First-principles data

When MnTiSe4 (manganese titanium selenide) (P2/m) is calculated with r2SCAN+U+rVV10, the max. atomic moment is 3.74 μB, the volume magnetization μ0M is 0.27 T, the modulus of the electron spin polarization P(EF) is 68 % and the energy gain of the FM state over the most stable alternative spin configuration is 20 meV per magnetic atom.

When the Fe-Co-Ga compound Fe3CoGa (Cm) is calculated with r²SCAN, the max. atomic moment is 2.92 μB, the volume magnetization μ0M is 1.86 T, the modulus of the electron spin polarization P(EF) is 26 % and the energy gain of the FM state over the most stable alternative spin configuration is 57 meV per magnetic atom.

When CrTiTe4 (chromium titanium telluride) (C2/m) is calculated with r2SCAN+rVV10 (remark: the magnetic order is undecided), the max. atomic moment is 2.96 μB, the volume magnetization μ0M is 0.19 T, the modulus of the electron spin polarization P(EF) is 34 % and the energy gain of the FM state over the most stable alternative spin configuration is 1 meV per magnetic atom.

We ran r2SCANh on Zn8Ga15RuO32 (zinc gallium ruthenium oxide) (R-3m) (remark: the magnetic order is undecided) and found that its max. atomic moment is 0.67 μB and its volume magnetization μ0M is 0.02 T.

When LaCoGe (lanthanum cobalt germanide) (P4/nmm) is calculated with r²SCAN, the max. atomic moment is 1.48 μB, the volume magnetization μ0M is 0.00 T and the modulus of the electron spin polarization P(EF) is 0.00 %.

We ran r²SCAN on the Zr-Co-Al compound Zr6CoAl2 (P-62m) (remark: the magnetic order is undecided) and found that its max. atomic moment is 0.11 μB, its volume magnetization μ0M is 0.08 T, its modulus of the electron spin polarization P(EF) is 12 % and its energy gain of the FM state over the most stable alternative spin configuration is 3 meV per magnetic atom.

When Y2Fe2Ga2C (C2/m) is calculated with r²SCAN, the max. atomic moment is 2.23 μB, the volume magnetization μ0M is 0.00 T, the modulus of the electron spin polarization P(EF) is 0.00 % and the energy gain of the FM state over the most stable alternative spin configuration is -126 meV per magnetic atom.

We ran r²SCAN on the Mn-Co-Al compound MnCo3Al4 (I4/mmm) (remark: the magnetic order is undecided) and found that its max. atomic moment is 2.44 μB, its volume magnetization μ0M is 0.00 T, its modulus of the electron spin polarization P(EF) is 0.00 % and its energy gain of the FM state over the most stable alternative spin configuration is -3 meV per magnetic atom.

We ran r²SCAN on Y15TiGe16O56 (Cm) (remark: the magnetic order is undecided) and found that its max. atomic moment is 0.68 μB and its volume magnetization μ0M is 0.01 T.

We ran r2SCAN+rVV10 on Ca2Cu3O5 (calcium copper oxide) (Cmmm) and found that its max. atomic moment is 0.51 μB and its volume magnetization μ0M is 0.00 T.

When GdHg (Pm-3m) is calculated with r²SCAN, the max. atomic moment is 7.36 μB, the volume magnetization μ0M is 1.75 T, the modulus of the electron spin polarization P(EF) is 17 % and the energy gain of the FM state over the most stable alternative spin configuration is 25 meV per magnetic atom.

When orthorhombic Gd2TiO5 is calculated with r2SCAN+U (remark: the magnetic order is undecided), the max. atomic moment is 6.87 μB, the volume magnetization μ0M is 0.00 T and the energy gain of the FM state over the most stable alternative spin configuration is -3 meV per magnetic atom.

We ran r²SCAN on Gd2Ni2Al (Immm) (remark: the magnetic order is undecided) and found that its max. atomic moment is 7.14 μB, its volume magnetization μ0M is 0.00 T, its modulus of the electron spin polarization P(EF) is 0.00 % and its energy gain of the FM state over the most stable alternative spin configuration is -2 meV per magnetic atom.

We ran HSEsol on Mg8Hg3RuS12 (magnesium mercury ruthenium sulfide) (P1) and found that its max. atomic moment is 2.55 μB and its volume magnetization μ0M is 0.00 T.

We ran r2SCAN+U on NiAsO3 (R-3) and found that its max. atomic moment is 1.70 μB, its volume magnetization μ0M is 0.00 T and its energy gain of the FM state over the most stable alternative spin configuration is -6 meV per magnetic atom.

We ran r²SCAN on the Fe-Co-Pt compound Fe2CoPt5 (Pbam) and found that its max. atomic moment is 3.47 μB, its volume magnetization μ0M is 1.10 T, its modulus of the electron spin polarization P(EF) is 16 % and its energy gain of the FM state over the most stable alternative spin configuration is 12 meV per magnetic atom.

When Ba4Mo3O10 (P21) is calculated with r²SCAN, the max. atomic moment is 1.17 μB, the volume magnetization μ0M is 0.00 T and the energy gain of the FM state over the most stable alternative spin configuration is -22 meV per magnetic atom.

When Ba3NiRu2O9 (barium nickel ruthenium oxide) (P6_3/mmc) is calculated with r²SCAN, the max. atomic moment is 1.72 μB, the volume magnetization μ0M is 0.00 T and the energy gain of the FM state over the most stable alternative spin configuration is -27 meV per magnetic atom.

When BaGaN (barium gallium nitride) (C2/m) is calculated with r²SCAN, the max. atomic moment is 0.17 μB, the volume magnetization μ0M is 0.00 T and the modulus of the electron spin polarization P(EF) is 0.00 %.

We ran HSE06 on Cs6Cr2O7 (cesium chromium oxide) (P2_1/c) and found that its max. atomic moment is 1.49 μB, its volume magnetization μ0M is 0.00 T and its energy gain of the FM state over the most stable alternative spin configuration is -34 meV per magnetic atom.

We ran r²SCAN on Ti4CN (Imma) (remark: the magnetic order is undecided) and found that its max. atomic moment is 0.07 μB, its volume magnetization μ0M is 0.07 T, its modulus of the electron spin polarization P(EF) is 24 % and its energy gain of the FM state over the most stable alternative spin configuration is 2 meV per magnetic atom.

We ran r²SCAN on CuTi16Sn3O40 (P1) and found that its max. atomic moment is 1.02 μB, its volume magnetization μ0M is 0.00 T, its modulus of the electron spin polarization P(EF) is 0.00 % and its energy gain of the FM state over the most stable alternative spin configuration is -11 meV per magnetic atom.

When iron(II) pyrophosphate (Fe2P2O7) (P2_1/c) is calculated with r2SCAN+U, the max. atomic moment is 3.44 μB, the volume magnetization μ0M is 0.00 T and the energy gain of the FM state over the most stable alternative spin configuration is -2 meV per magnetic atom.

When copper(II) aluminate spinel is calculated with r²SCAN (remark: the magnetic order is undecided), the max. atomic moment is 0.68 μB and the volume magnetization μ0M is 0.00 T.